First-principles data

Formula, Symmetry, System, Method, Remark, Result, lab value
Ga2F3, "C2/m, no. 12", at 8 gigapascals, MS-PBEl, doubtful, hole effective mass m_h* harmonically averaged over directions 1.839 m₀, -
Sc2S2Se, Immm, +1.5% shear strain between [001] and [100], GGA-PBEsol, -, hole effective mass m_h* harmonically averaged over directions 0.308 m₀; strain energy 0.712 meV atom⁻¹; σ_shear 0.685 GPa, -
CO2, "P42/mnm, no. 136", -, HSE06+D3, doubtful: two programs disagree under rVV10, hole effective mass m_h* harmonically averaged over directions 3.472 m₀, -
YSc2AlN4, "C2/m, no. 12", +2% equibiaxial strain in (010), GGA-PBEsol, -, "hole effective mass m_h* harmonically averaged over directions 0.393 m₀; strain energy 11.62 meV atom⁻¹; average in-plane normal stress (+ tensile, − compressive) 8.125 GPa", -
SrCo2Ga2, "Fddd, no. 70", -, HSE06 hybrid DFT, doubtful: the gap is so narrow that the bands may be inverted, hole effective mass m_h* harmonically averaged over directions 0.204 m₀, -
hexagonal diamond Si, "P63/mmc, no. 194", +2.25% [11-20]/[0001] shear strain, GGA-PBEsol, doubtful: the gap is so narrow that the bands may be inverted, hole effective mass m_h* harmonically averaged over directions 0.263 m₀, unstrained Si (phase not stated): hole mass = 0.16 m_e (smallest effective mass)
ordered KSbS0.5Se1.5, "P1, no. 1", -, r2SCAN meta-GGA, -, hole effective mass m_h* harmonically averaged over directions 1.042 m₀, -
C3ClN, "P21/m, no. 11", -, DFT-LDA, doubtful, hole effective mass m_h* harmonically averaged over directions 1.766 m₀, -
ordered Cs2Cd0.5Zn0.5Sn, "C2/m, no. 12", -, GGA-PBEsol, -, hole effective mass m_h* harmonically averaged over directions 0.565 m₀, -
FeNb2S6, "Cm, no. 8", "+1.6% strain along [010], no Poisson relaxation", MS0, doubtful, hole effective mass m_h* harmonically averaged over directions 2.007 m₀, -
Sn2SeTe, Pmn21, -, r²SCAN+rVV10, -, hole effective mass m_h* harmonically averaged over directions 0.191 m₀, -
C4H12Sb10S8, P-1, at 2 GPa, DFT-LDA, -, hole effective mass m_h* harmonically averaged over directions 1.774 m₀, -
InBN2, P3m1, on the lattice of GaBN2, r2SCAN meta-GGA, -, hole effective mass m_h* harmonically averaged over directions 0.657 m₀, -
MgSn2Br6, "C2/m, no. 12", -, rev-vdW-DF2, -, hole effective mass m_h* harmonically averaged over directions 0.957 m₀; arithmetic mean of the Voigt and Reuss shear moduli 8.69 GPa; Hill-averaged Young's modulus 22.54 GPa; polycrystalline Poisson's ratio ν (Hill average) 0.297, -
ordered Sn0.5Ge0.5S0.5Se0.5, "Pm, no. 6", -, rev-vdW-DF2, -, hole effective mass m_h* harmonically averaged over directions 0.282 m₀, -
YBO3, "R-3c, no. 167", -, rSCAN, -, hole effective mass m_h* harmonically averaged over directions 1.702 m₀; median optical excitation energy 11.11 eV, -
Gd2S3-type Y2O3, -, +1.6% equibiaxial strain in (001), r2SCAN meta-GGA, doubtful, hole effective mass m_h* harmonically averaged over directions 1.324 m₀, -
RbGdTe2, "R-3m, no. 166", -, LDA+U+SOC, -, hole effective mass m_h* harmonically averaged over directions 0.239 m₀; largest atomic spin magnetic moment 6.850 μ_B; max. abs. orbital moment on a single atom 0.012 μ_B, -
Sr3WO6, "C2/m, no. 12", -, r2SCAN meta-GGA, -, hole effective mass m_h* harmonically averaged over directions 2.554 m₀; median optical excitation energy 8.361 eV, -
Pb2CdCl6, "P-31m, no. 162", -, rev-vdW-DF2, -, hole effective mass m_h* harmonically averaged over directions 1.001 m₀, -
Li10Zn4O9, "P42/nmc, no. 137", +1% equibiaxial strain in (001), SG4, -, hole effective mass m_h* harmonically averaged over directions 1.649 m₀, -
MgMn2GeO6, "R3, no. 146", -, r2SCAN meta-GGA, not the ground state, hole effective mass m_h* harmonically averaged over directions 1.172 m₀; largest atomic spin magnetic moment 4.369 μ_B, -
Ga2Si2O7, "C2/m, no. 12", -, PBEsol+D3(BJ), -, hole effective mass m_h* harmonically averaged over directions 1.509 m₀, -
As4SO7, "P-1, no. 2", at 4.5 gigapascals, r²SCAN+D3(BJ), doubtful, hole effective mass m_h* harmonically averaged over directions 1.054 m₀, -
C24H56BiI9N4, P-1, "+3% uniaxial strain along [010], other dimensions held", GGA-PBEsol, doubtful, hole effective mass m_h* harmonically averaged over directions 3.093 m₀, -
SbTlF6, "R-3, no. 148", -, DFT-LDA, doubtful, hole effective mass m_h* harmonically averaged over directions 8.372 m₀, -
CaAgTeCl, R-3m, -, r²SCAN+D3(BJ), -, hole effective mass m_h* harmonically averaged over directions 0.567 m₀, -
BaSiTe3, "C2/m, no. 12", -, GLLB-SC, -, hole effective mass m_h* harmonically averaged over directions 0.525 m₀, -
Cs2SrCdSb2, "P-4m2, no. 115", -, AK13, -, hole effective mass m_h* harmonically averaged over directions 0.929 m₀, -
ZnTiO3, "Pnma, no. 62", -, GGA-PBEsol, -, hole effective mass m_h* harmonically averaged over directions 0.755 m₀; median optical excitation energy 4.889 eV, -
Zr2Hf2PtSe10, "P3m1, no. 156", -, r²SCAN+rVV10, -, hole effective mass m_h* harmonically averaged over directions 0.862 m₀, -
ordered Cs0.5K0.5InF3, "R3, no. 146", +1.6% equibiaxial strain in (10-10), DFT-LDA, doubtful, hole effective mass m_h* harmonically averaged over directions 1.676 m₀, -